Calculated properties

LAK with a full core hole on r2SCAN geometries gives an O atom (neighbours In at 2.06 Å (which has 5 O), In at 2.11 Å (5 O), In at 2.15 Å (5 O)) in amorphous indium-gallium oxide (2:1 In:Ga) (quenched structure 6, no defects, broadening of 1 eV, energy axis shifted so the ZnO peak matches experiment) (remark: not checked against measurements; a learned potential made the glass) an O K-edge XANES peak height (absolute cross section, peak 1 of 2) of 1.00 Mb and an O K-edge absorption cross section at the 2nd of 2 peaks of 0.58 Mb. r²SCAN predicts that an O atom (bonded to 3 In and 1 Zn; 2.78 Å from the defect) at an O vacancy (charge 0; the missing O was bonded to 1 In and 2 Ga; nearest metals In at 1.4 Å, Ga at 1.8 Å, Ga at 2.3 Å, In at 3.5 Å and In at 3.5 Å) in In-Ga-Zn oxide (amorphous, 3:1:1 metal atomic ratio) (remark: not checked against measurements; a learned potential made the glass; it may ionize in a larger cell; with the core hole its sign may differ) has an initial-state O 1s binding energy relative to the average for oxygen in the defect-free film of -0.05 eV and an initial-state chemical shift of the O 1s XPS binding energy from the same atom's defect-free value of 0.08 eV. harmonic transition-state theory on RPBE//rev-vdW-DF2 gives the reaction IrCp(CO)2* → Ir(CO)2* + (Cp)* on Ir(111) precovered with 5.6 CO per nm² (1.61 nm² cell) (remark: an adsorbate's ring lies on the surface, and has nearly left its metal; may be too fast, as any rise to the separated fragments isn't counted; the reactant is unbound in this method, so this means little) a log10 kf(200 °C) in s⁻¹ of 6.6, a log10 kf(300 °C) in s⁻¹ of 7.7 and a log10 kf(400 °C) in s⁻¹ of 8.5. r²SCAN gives P substituting for C at the Si core of a 90° Shockley partial in C1 Si1 (space group F4̄3m) (Burgers vector 1/6⟨112⟩, line along ⟨110⟩, glide plane (111), core structure: glide set, with the double-period reconstruction, one defect per 12.3 Å of line) a shortest interatomic distance from P in the bulk crystal (charge state +1) of 2.15 Å and a Löwdin charge of P in the bulk, charge state +1 of -0.09 e. BEEF-vdW on rescaled rev-vdW-DF2 geometries gives H in place of one Mo atom 1.5 Å below the Si-terminated Mo3Si(110) surface (H sits at the side of the vacancy, whose formation is included) (remark: the same calculation in rev-vdW-DF2 missed its lab check on pure metals) a ΔE_sub for H replacing Mo, gas-phase ½ H₂ and solid Mo references of 2.05 eV and a segregation energy relative to the equivalent site 4.1 Å below the surface (negative if this site is favored) of -0.27 eV. r2SCAN+rVV10 gives the band of the bend of OH bonded to Si (mixed with the Si-O stretch of OH bonded to Si; the higher in wavenumber of 2 such; one mode per cell) at the reacting site after the step La-O-H* + HfCl4 → La-O-HfCl3* + HCl (earlier: LaCp3 binds at O-H and loses Cp as CpH, then H2O replaces the grafted group's Cp with OH, releasing CpH (twice)) on α-cristobalite SiO₂(101) with a single-silanol density of 4.9 nm⁻² (1.6 nm² supercell) (remark: the product may have lower forms) a fraction of the band's vibrational character from the assigned motion of 64 %. GGA-PBEsol predicts that the band of the O-H stretch of OH bonded to Hf (one mode per cell) at the reacting site before the step O-H* + WF6 → O-WF5* + HF on hydroxylated m-HfO₂(1̄11) surface (OH coverage: 2.3 nm⁻² terminal, 2.3 nm⁻² bridging) (1.3 nm² supercell) (remark: not checked against measurements; other bonds also changed, which the equation doesn't show) has an IR intensity per cell from the dynamic dipole normal to the surface of 10 km/mol. r2SCAN+rVV10 gives rock salt AlN with Be on 12.5% of the cation sites and Zr on 12.5% of the cation sites (stress-free, one quasi-random Al36Be6Zr6N48 cell) (remark: not checked against measurements) an a-axis lattice constant of 4.133 Å.